| Compound | Symmetry | System | Theory | Remark | Result |
|---|---|---|---|---|---|
| wurtzite GaN | - | defect pair of a Fe substitutional on Ga and the N vacancy, charge 0, spin 2, about Cs symmetry, nucleus: N with 3 Ga at 1.91 to 1.94 Å and 1 Fe at 2.02 Å, 2.02 Å from the atom with the most spin, mean of 2 alike | HSE06 hybrid DFT | - | smallest-magnitude principal value of the ¹⁴N hyperfine tensor 2.03 MHz; intermediate-magnitude principal value of the ¹⁴N hyperfine tensor 2.64 MHz; A(¹⁴N) principal value (largest in magnitude) 3.94 MHz; core-polarization contribution to the ¹⁴N isotropic hyperfine coupling constant -0.58 MHz |
| Cu | Fm-3m | N trapped at a vacancy, N next to 5 Cu, including the vacancy's formation, N taken from N2 gas | r2SCAN+rVV10 on rescaled r2SCAN geometries | not checked against measurements | E_sol (no ZPE) 2.76 eV; ZPE-corrected solution energy (ZPE from r2SCAN) 2.77 eV |
| gaseous HfI | - | - | ωB97M-V//PBE0-D3(BJ) | spin-orbit coupling is treated only roughly | ground-state spin multiplicity (2S+1) 2 |
| bare ruthenium(0001) | - | 1,2,4-triazole adsorbed, 1.01 nm² of surface per supercell | optB88-vdW//r2SCAN+rVV10 | not checked against measurements | molecular adsorption energy (negative if bound) -1.17 eV |
| OH-terminated amorphous TiO2 (4.1 OH nm⁻²) | - | reaction Ru(tmm)(CO)3 → Ru(tmm)(CO)2* + CO (Ru(tmm)(CO)3 = tricarbonyl(trimethylenemethane)ruthenium) at a full inhibitor layer of 3-hexyne (bound by hexyne + H* → C6H11*; 2.7 per nm²), less one molecule per cell,, 1.46 nm² of surface per supercell | ωB97M-V//r2SCAN+rVV10 | not checked against measurements; one patch of a glass that a learned potential made; the separated products may be too high | ΔE_rxn (separated reactants → separated products) 0.45 eV |
| SiH3(NiPr2) on p(2×1)-O/Mo(110), 0.5 ML O in threefold hollows | - | coverage 0.89 per nm², reacted: split into SiC6H16N (on O) and H (on Mo), 1 Si-H bond opened | r2SCAN+rVV10 | not checked against measurements; other products may be lower | reactive adsorption energy E_ads vs. gas-phase adsorbate (more negative = stronger binding) -2.20 eV |
| NH2(ads) on F-precovered Ir(111) with an F areal density of 7.8 × 10^14 cm⁻² | - | slab area 1.03 × 10⁻¹⁴ cm² per cell | rev-vdW-DF2 | - | minimum bond length from adsorbed-species nitrogen to surface iridium 2.07 Å; N-H bond length of the adsorbed species 1.04 Å |
| amorphous Al2O3 with 7.2 OH per nm² | - | reaction [C2H5S]* + MoO2Cl2 → Cl* + [C2H5S]MoO2Cl at a full inhibitor layer of ethanethiol (bound by EtSH + OH* → C2H5S* + H2O; 4.5 per nm²), 1.11 nm² cell, gas at 10 Pa | transition-state theory on r2SCAN+rVV10 | not checked against measurements; one patch of a glass that a learned potential made; the slab has a lower form; with estimated vibrations | Arrhenius activation energy for reaction from the adsorbed state (400 °C) 0.59 eV; log10 of the forward prefactor in s⁻¹ at 400 °C, with the adsorbed state as the initial state 13.2; decadic logarithm of the rate coefficient in s⁻¹ for reaction out of the adsorbed state at 400 °C 8.8; common logarithm of the rate coefficient for the reverse process (per second) at 400 °C 7.9; log10 of the reaction probability per surface collision at 400 °C -3.2 |
| hexagonal vanadium silicide VSi2 | P6222 | O in an interstitial position | RPBE + defect scattering theory | not checked against measurements; only the initial slope, as a whole at.% may add far less | direction-averaged residual resistivity per atomic percent in the dilute limit 47.0 μΩ cm per at.% |
| hexafluoroacetylacetone (enol) adsorbed on hydroxylated bixbyite Y2O3(111), with 3.1 bridging OH per nm² | - | coverage 0.52 per nm², reacted: split into C5HO2F6 (on Y) and H (on O), 1 O-H bond opened | ωB97M-V//r2SCAN+rVV10 | not checked against measurements; other products may be lower | reactive adsorption energy E_ads vs. gas-phase adsorbate (more negative = stronger binding) -3.09 eV |
| OH-terminated amorphous SiO2 (4.1 OH nm⁻²) | - | reaction O-H* + Ru(EtCp)2 → O-Ru(EtCp)* + EtCpH (Ru(EtCp)2 = bis(ethylcyclopentadienyl)ruthenium) at a full inhibitor layer of CF3COOH (bound by CF3COOH + OH* → C2O2F3* + H2O; 3.4 per nm²), surface cell area 1.45 nm², p = 10 Pa | transition-state theory on ωB97M-V//r2SCAN+rVV10 | not checked against measurements; a higher saddle may lie on the way; crowded by its periodic images; from a constrained structure, not a true saddle; one patch of a glass that a learned potential made; the slab has a lower form; with estimated vibrations | decadic logarithm of the rate coefficient in s⁻¹ for reaction out of the adsorbed state at 250 °C -24.6 |
| wurtzite GaN with Y on 16.7% of the cation sites | - | (0001) film at 0% biaxial strain, one quasi-random Ga40Y8N48 cell | r2SCAN+rVV10 | not checked against measurements | static dielectric constant perpendicular to c at fixed strain 10.64; static dielectric tensor component ε_33 at fixed strain 12.55 |
| gas-phase dissociative ionization e⁻ + NbF4(NHMe) → NbF3(NHMe)⁺ + F + 2 e⁻ | - | - | ωB97M-V//ωB97X-D3(BJ) | not checked against measurements | thermodynamic threshold energy at 0 K 12.52 eV |
| surface reaction SiHI3* → SiHI2* + I* on the Si-terminated MnP-type RhSi(011) surface (axes b < a < c) | - | - | r2SCAN+rVV10//rev-vdW-DF2 | the same calculation in rev-vdW-DF2 missed its lab check; no saddle was found on the path; the top lies below the separated reactants or products | E_max(proposed path) − E(adsorbed reactant) -0.04 eV; apparent activation energy along the proposed path, relative to the reactant in the gas phase -0.97 eV |
| the aqueous cleavage of the Si-O bond of SiF3-OSi(OH)3 (a cluster model of SiO2) by HF with H3O⁺ | - | 3 further explicit waters, etchant at 1 mol/L, its parts already together, associative path | r2SCAN-D4/SMD//B3LYP-D4 | this method missed its lab check | ΔG(separated reactants → reactant complex) at 25 °C 18.8 kJ mol⁻¹; G(TS1) − G(separated reactants) for Si–F formation at 25 °C 31.2 kJ mol⁻¹; Gibbs free energy of the first intermediate (adduct) relative to the separated reactants at 25 °C 14.2 kJ mol⁻¹; G(TS2) − ΣG(isolated reactants) for the Si–O bond-forming step at 25 °C 39.4 kJ mol⁻¹; second-intermediate free energy referenced to the free reactants (adduct, 25 °C) 24.4 kJ mol⁻¹; G(TS3, H transfer) − G(isolated reactants) at 25 °C 24.1 kJ mol⁻¹ |
| InGaZnO4 | P2/m | Al on Ga's site next to Sn on Ga's site, Ga and Zn ordered in rows, charge +1 | r2SCAN meta-GGA | such values missed their lab check | O 1s binding energy shift relative to defect-free bulk in the initial-state approximation (single atom 0.9 Å from the defect centre) 0.61 eV; O 1s binding energy shift relative to defect-free bulk in the initial-state approximation (single atom 2.4 Å from the defect centre) 0.04 eV; O 1s binding energy shift relative to defect-free bulk in the initial-state approximation (single atom 2.5 Å from the defect centre) 0.06 eV; initial-state O 1s ΔBE referenced to the defect-free host (1 atom, distance to defect center 2.6 Å, algebraic minimum over 2 nonequivalent sites at that distance) 0.35 eV; O 1s BE(defective) − BE(pristine), initial state only, 2-atom mean for the higher-valued of 2 kinds of site at 2.6 Å from the defect centre 0.76 eV; O 1s binding energy shift relative to defect-free bulk in the initial-state approximation (single atom 2.7 Å from the defect centre) 1.03 eV |